Simulation summary

PBEsol on HSE06 geometries gives a F–Ti defect pair (FO–TiMg) in magnesium monoxide (charge 0, spin 3/2, about Cs symmetry, nucleus: Ti with 5 O at 2.22 to 2.23 Å and 1 F at 2.28 Å, part of the defect and with the most spin) (remark: not checked against measurements) a quadrupole coupling constant eQV_zz/h for titanium-47 of 33.6 MHz.